First-principles data

PBEsol run on TiTa2C3 in P-3m1, under uniaxial strain of -3% in the [0001] direction finished: strain averaged over the two transverse directions = 0.778 %
r²SCAN run on TaVO5 in P21/m, -1% uniaxial strain along [100] finished: strain averaged over the two transverse directions = 0.194 %
PBEsol run on ZnGaInO4 in R3m, under uniaxial strain of +1.5% in the [0001] direction finished: strain averaged over the two transverse directions = -0.451 %
PBE run on YLaS3 in P3m1, under uniaxial strain of +2.4% in the [0001] direction finished: strain averaged over the two transverse directions = -0.731 %
PBEsol run on ordered PbZr0.5Ti0.5O3 in R3m, under uniaxial strain of -1% in the [0001] direction finished: strain averaged over the two transverse directions = 0.236 %
PBEsol run on ZrNbSi2O8 in I-4m2, under uniaxial strain of +2.4% in the [001] direction finished: strain averaged over the two transverse directions = -0.780 %
PBE run on PdNi3 in P4/mmm, -2.4% uniaxial strain along [110] finished: strain averaged over the two transverse directions = 0.954 %
PBE run on TaVCSi in R3m, under uniaxial strain of -2% in the [0001] direction finished: strain averaged over the two transverse directions = 0.770 %
PBEsol run on TaMoW2N4 in P3m1, under uniaxial strain of -1.2% in the [1-100] direction finished: strain averaged over the two transverse directions = 0.313 %
PBEsol run on SnInTa2S4 in P-6m2, under uniaxial strain of -0.75% in the [0001] direction finished: strain averaged over the two transverse directions = 0.070 %
PBE run on ordered In0.6Ga0.4P0.8As0.2 in R3m, under uniaxial strain of -0.75% in the [0001] direction finished: strain averaged over the two transverse directions = 0.161 %
PBEsol run on CaPbSb4O12 in P-31m, under uniaxial strain of +2% in the [1-100] direction finished: strain averaged over the two transverse directions = -0.726 %
PBE run on FeAlNi2 in P4/mmm, under uniaxial strain of +1.5% in the [001] direction finished: strain averaged over the two transverse directions = -0.653 %
r²SCAN run on Fe3CoB4 in Pm, +2% uniaxial strain along [001] finished: strain averaged over the two transverse directions = -0.554 %
r²SCAN run on Al2Th in P6/mmm, under uniaxial strain of +2.4% in the [0001] direction finished: strain averaged over the two transverse directions = -0.589 %
PBEsol run on ordered Hf0.25Zr0.75O2 in P-4m2, under uniaxial strain of -1% in the [110] direction finished: strain averaged over the two transverse directions = 0.215 %
PBE run on WMoN2 in P-3m1, -3% uniaxial strain along [1-100] finished: strain averaged over the two transverse directions = 0.764 %
PBEsol run on NiAg in P4/mmm, under uniaxial strain of +2.4% in the [001] direction finished: strain averaged over the two transverse directions = -0.937 %
PBE run on TiNbSr2O6 in P4/mmm, under uniaxial strain of -2% in the [001] direction finished: strain averaged over the two transverse directions = 0.432 %
PBE run on NbAsO5 in P4/nmm, under uniaxial strain of -2% in the [110] direction finished: strain averaged over the two transverse directions = 0.845 %
PBEsol run on Al2YLaO6 in P4/mmm, under uniaxial strain of -0.8% in the [001] direction finished: strain averaged over the two transverse directions = 0.203 %
PBEsol run on alpha-Ga2O3 in R-3c, under uniaxial strain of -1.5% in the [1-100] direction finished: strain averaged over the two transverse directions = 0.474 %
r²SCAN run on PtAu in P-6m2, +0.5% uniaxial strain along [0001] finished: strain averaged over the two transverse directions = -0.147 %
PBEsol run on chalcopyrite MgSiN2, under uniaxial strain of +1% in the [110] direction finished: strain averaged over the two transverse directions = -0.391 %
LDA run on TiMg2GeO6 in R3, under uniaxial strain of -0.5% in the [0001] direction finished: strain averaged over the two transverse directions = 0.102 %
r²SCAN run on NbP in I41md, under uniaxial strain of +1.6% in the [110] direction finished: strain averaged over the two transverse directions = -0.365 %
PBEsol run on huntite-type Sc3LaB4O12, under uniaxial strain of -3% in the [1-100] direction finished: strain averaged over the two transverse directions = 1.156 %
PBE+D3(BJ) run on ordered In0.25Ga0.75Se0.75S0.25 in P3m1, under uniaxial strain of +1.5% in the [1-100] direction finished: strain averaged over the two transverse directions = -0.373 %
PBE run on WP in P-6m2, under uniaxial strain of -2% in the [11-20] direction finished: strain averaged over the two transverse directions = 0.525 %
r²SCAN run on ordered Si0.5Ge0.25Sn0.25 in R3m, under uniaxial strain of +2.4% in the [1-100] direction finished: strain averaged over the two transverse directions = -0.454 %
PBEsol run on σ-AlTa2 in P42/mnm, under uniaxial strain of +1% in the [110] direction finished: strain averaged over the two transverse directions = -0.256 %
PBE run on GaAlNAs in R3m, +0.5% uniaxial strain along [0001] finished: strain averaged over the two transverse directions = -0.122 %